Computed values

DFT-HSE06 run on VCr2O6 (space group #136) finished: calculated bandgap energy = 0.00 eV
r²SCAN shifted to the HSE06 gap run on VMgN2 (space group #13) finished: n(0) = 3.37, clamped-ion dielectric permittivity ε(∞) = 11.4, index of refraction at 589 nm = 5.07, birefringence in the long-wavelength limit = 1.233, optical anisotropy Δn (589 nm) = 4.084, E_onset (direct absorption, α = 1/μm) = 1.65 eV
DFT-r2SCAN run on ZnNiSc2C (space group #123) finished: electronic density of states at the Fermi level N(E_F) = 0.57 per eV per atom
r²SCAN shifted to the HSE06 gap run on Hf3Pt3As4 (space group I-43d) finished: α_direct at λ = 589 nm = 46 per μm, ideal solar cell efficiency for a 0.5 μm thick absorber with direct absorption only = 22.3 %
DFT-r2SCAN run on PtRh3Ca2As4 (space group #115) finished: bulk modulus −V(∂P/∂V) = 118 GPa
DFT-r2SCAN run on Sr5Ge7 (space group P-62m) finished: C_abs/V of a small sphere in water (400–700 nm) = 12 μm²/μm³, C_abs/V of a small sphere in water (700–1350 nm) = 7.9 μm²/μm³
DFT-r2SCAN run on Be2CaRb2S4 (space group #12) finished: Ca NQCC (absolute value) = 4.08 MHz, highest Ca NQR frequency = 0.870 MHz, electric field gradient V_zz at Be = -0.38 ×10²¹ V/m², electric field gradient asymmetry η at the beryllium nucleus = 0.11, Be NQCC (absolute value) = 0.480 MHz, highest Be NQR frequency = 0.241 MHz
DFT-r2SCAN run on In5Au2Ba (space group #12) finished: CIELAB lightness L* = 87, colour parameter a* = 1, b* value = 1, C* = 2
r²SCAN shifted to the HSE06 gap run on Ag5LuF8 (space group #82) finished: ordinary-ray index of refraction at a wavelength of 589 nm = 1.85, refractive index n_c at 589 nm = 1.84
DFT-HSE06 run on MnGeF4 (space group #15) finished: calculated E_g (direct) = 4.57 eV
DFT-r2SCAN run on Ta3W2Mo4 (space group P-3m1) finished: atomic volume = 16.3 Å³ per atom
DFT-r2SCAN run on ordered NiIn0.5Al0.5 (space group #123) finished: ħω_p = 6.50 eV, rms Fermi velocity ⟨v_F²⟩^(1/2) = 7.11 ×10⁵ m/s, bulk resistivity × electron mean free path = 8.51 ×10⁻¹⁶ Ω m², ω_p,min = 6.04 eV, maximum plasma energy ħω_p = 6.72 eV, product of bulk resistivity and mean free path (ρ_0λ) along the optimal axis = 7.90 ×10⁻¹⁶ Ω m²
DFT-r2SCAN run on AlZn2Ca2 (space group #71) finished: electronic density of states at the Fermi level N(E_F) = 0.41 per eV per atom
DFT-HSE06 run on Zr2AsPS2 (space group #44) finished: calculated bandgap energy = 0.00 eV
r²SCAN+U shifted to the HSE06 gap run on TaV2O6 (space group P1) finished: n(0) = 2.27, clamped-ion dielectric permittivity ε(∞) = 5.16, index of refraction at 589 nm = 2.42, birefringence in the long-wavelength limit = 0.200, optical anisotropy Δn (589 nm) = 0.319, E_onset (direct absorption, α = 1/μm) = 2.53 eV
r²SCAN+rVV10 run on SnLiAsF6 (space group #143) finished: effective mass of electrons in the (001) plane = 1.4 m_e, conduction-band effective mass along c = 1.1 m_e
r²SCAN+rVV10 run on Ni-MOF-74 (C8H2Ni2O6) finished: magnetic moment per atom = 0.00 Bohr magnetons per atom
DFT-r2SCAN run on LaAuZn2 (space group Cmcm) finished: smallest zinc–zinc separation d_min = 2.55 Å, nearest-neighbour bond length d(Au–Zn) = 2.79 Å, nearest-neighbour bond length d(La–Au) = 3.05 Å
DFT-r2SCAN run on EuYAl6B8O24 (space group #5) finished: average Bader volume of Eu = 14.6 Å³, average Bader volume of Y = 12.3 Å³, average Bader volume of Al = 3.2 Å³, average Bader volume of B = 1.4 Å³, average Bader volume of O = 12.7 Å³
DFT-r2SCAN run on BiAgBa4 (space group #15) finished: net μ_spin (SOC) = 0.87 μB per formula unit
r²SCAN+rVV10 run on In2MnAgSe4 (space group #42) finished: m(Mn) = 4.26 μB
DFT-r2SCAN run on Co9ScLa2 (space group #166) finished: heat of formation = 0.02 eV atom⁻¹
DFT-r2SCAN run on GaCuNi2Sc4 (space group #166) finished: 4s orbital population per Ga atom (occupied states) = 1.3, E_F-referenced center of mass of the occupied Ga 4s partial DOS = -6.80 eV, 4p orbital population per Ga atom (occupied states) = 2.8, E_F-referenced center of mass of the occupied Ga 4p partial DOS = -2.43 eV
DFT-HSE06 run on Pd5MgS (space group #123) finished: calculated bandgap energy = 0.00 eV
r²SCAN+rVV10 run on VCrTe4 (space group #12) finished: m(Cr) = 2.97 μB, m(V) = 1.62 μB
DFT-r2SCAN run on Pt2V4CN (space group #164) finished: N(E_F) with SOC = 0.62 per eV per atom, cohesive energy E_c including the spin-orbit interaction = 5.94 eV atom⁻¹
DFT-r2SCAN run on Pt6Ca2Ge3 (space group #189) finished: absorptive part of the interband relative permittivity at 0.5 eV = 51, absorptive part of the interband relative permittivity at 0.75 eV = 44, absorptive part of the interband relative permittivity at 1 eV = 33, absorptive part of the interband relative permittivity at 1.25 eV = 20, absorptive part of the interband relative permittivity at 1.5 eV = 19, absorptive part of the interband relative permittivity at 2 eV = 15
DFT-r2SCAN run on Cu2Zn(SO3)2·2H2O (space group #14) finished: valence-band separation E_v1 − E_v2 = 0.00 eV
DFT-r2SCAN run on Cr4Al2Se9 (space group #165) finished: 3p orbital population per Al atom (occupied states) = 1.7, 3d orbital population per Cr atom (occupied states) = 4.7, chromium 3d band centre (filled states only, valence band top at zero) = -2.32 eV, 4p orbital population per Se atom (occupied states) = 4.6, selenium 4p band centre (filled states only, valence band top at zero) = -2.96 eV
DFT-r2SCAN run on AgSr2LiO4 (space group #123) finished: electron DOS effective mass = 1.4 m_e, conduction-band effective DOS at 300 K = 4.2e+19 per cm³, spacing of the two lowest CBs = 4.22 eV, m_h* = 1.4 m_e, valence band DOS mass = 2.1 m_e, effective valence band density of states (300 K) = 7.8e+19 per cm³
DFT-r2SCAN run on La3Rh4In4 (space group Immm) (remark: elastically unstable) finished: stiffness matrix element C11 = 117 GPa, stiffness matrix element C12 = 90.9 GPa, stiffness matrix element C13 = 78.5 GPa, stiffness matrix element C22 = 126 GPa, stiffness matrix element C23 = 66.5 GPa, stiffness matrix element C33 = 135 GPa
r²SCAN+rVV10 run on Cu2Y5Te2 (space group #64) finished: 5p orbital population per Te atom (occupied states) = 4.5, E_F-referenced center of mass of the occupied Te 5p partial DOS = -4.10 eV